First-principles data

C12H17Cl3N2Pd (P-1) was studied in r2SCAN + spin-orbit coupling, where its valence-band spin splitting Δv equals 0.00 meV, its valence-band linear Rashba/Dresselhaus spin-splitting coefficient equals 0.00 eV Å, its spin-orbit-induced spin splitting in the conduction band equals 0.00 meV and its conduction-band spin-splitting coefficient α equals 0.00 eV Å.
Within r2SCAN + spin-orbit coupling, Na2LiAsS4 (I-42m) is found to have a valence-band spin splitting Δv of 0.00 meV and a spin-orbit-induced spin splitting in the conduction band of 0.00 meV.
C16H13FN2O6 (P2_1) was studied in r2SCAN + spin-orbit coupling, where its valence-band spin splitting Δv equals 0.00 meV and its spin-orbit-induced spin splitting in the conduction band equals 0.00 meV.
Within r2SCAN + spin-orbit coupling, CaBiGaB2O7 (Cmm2) is found to have a valence-band spin splitting Δv of 0.00 meV, a spin-orbit-induced spin splitting in the conduction band of 29 meV and a conduction-band spin-splitting coefficient α of 0.29 eV Å.
NaCoSeS (R3m) was studied in r2SCAN + spin-orbit coupling, where its valence-band spin splitting Δv equals 0.00 meV and its spin-orbit-induced spin splitting in the conduction band equals 11 meV.
ordered PtSe0.5S1.5 (C2/m) was studied in r2SCAN + spin-orbit coupling, where its valence-band spin splitting Δv equals 0.00 meV, its valence-band linear Rashba/Dresselhaus spin-splitting coefficient equals 0.00 eV Å, its spin-orbit-induced spin splitting in the conduction band equals 0.00 meV and its conduction-band spin-splitting coefficient α equals 0.00 eV Å.
Within r2SCAN + spin-orbit coupling, SrCaCdBr6 (P-31c) is found to have a valence-band spin splitting Δv of 0.00 meV, a valence-band linear Rashba/Dresselhaus spin-splitting coefficient of 0.00 eV Å, a spin-orbit-induced spin splitting in the conduction band of 0.00 meV and a conduction-band spin-splitting coefficient α of 0.00 eV Å.
C28H22Ag2Cl2O8 (P-1) was studied in r2SCAN + spin-orbit coupling, where its valence-band spin splitting Δv equals 0.00 meV, its valence-band linear Rashba/Dresselhaus spin-splitting coefficient equals 0.00 eV Å, its spin-orbit-induced spin splitting in the conduction band equals 0.00 meV and its conduction-band spin-splitting coefficient α equals 0.00 eV Å.
Within r2SCAN + spin-orbit coupling, SrP3N6H (P2_1/c) is found to have a valence-band spin splitting Δv of 0.00 meV, a valence-band linear Rashba/Dresselhaus spin-splitting coefficient of 0.00 eV Å, a spin-orbit-induced spin splitting in the conduction band of 0.00 meV and a conduction-band spin-splitting coefficient α of 0.00 eV Å.
C4H6ClN3Zn (P2_1/c) was studied in r2SCAN + spin-orbit coupling, where its valence-band spin splitting Δv equals 0.00 meV, its valence-band linear Rashba/Dresselhaus spin-splitting coefficient equals 0.00 eV Å, its spin-orbit-induced spin splitting in the conduction band equals 0.00 meV and its conduction-band spin-splitting coefficient α equals 0.00 eV Å.
LiTiPdGa (F-43m) was studied in r2SCAN + spin-orbit coupling, where its valence-band spin splitting Δv equals 11 meV, its spin-orbit-induced spin splitting in the conduction band equals 0.00 meV and its conduction-band spin-splitting coefficient α equals 0.07 eV Å.
Within r2SCAN + spin-orbit coupling, FrLiMoO4 (F-43m) is found to have a valence-band spin splitting Δv of 0.00 meV, a spin-orbit-induced spin splitting in the conduction band of 4 meV and a conduction-band spin-splitting coefficient α of 0.08 eV Å.
Within r2SCAN + spin-orbit coupling, Ba2Si2O5(OH)2·H2O (Fdd2) is found to have a valence-band spin splitting Δv of 0.00 meV and a spin-orbit-induced spin splitting in the conduction band of 0.00 meV.
Within r2SCAN + spin-orbit coupling, Sr6GeO8 (Fm-3m) is found to have a valence-band spin splitting Δv of 0.00 meV, a valence-band linear Rashba/Dresselhaus spin-splitting coefficient of 0.00 eV Å, a spin-orbit-induced spin splitting in the conduction band of 0.00 meV and a conduction-band spin-splitting coefficient α of 0.00 eV Å.
MgAl2O4 (Cm) was studied in r2SCAN + spin-orbit coupling, where its valence-band spin splitting Δv equals 13 meV and its spin-orbit-induced spin splitting in the conduction band equals 0.00 meV.
ordered BPNBr2Cl3 (Cmce) was studied in r2SCAN + spin-orbit coupling, where its valence-band spin splitting Δv equals 0.00 meV, its valence-band linear Rashba/Dresselhaus spin-splitting coefficient equals 0.00 eV Å, its spin-orbit-induced spin splitting in the conduction band equals 0.00 meV and its conduction-band spin-splitting coefficient α equals 0.00 eV Å.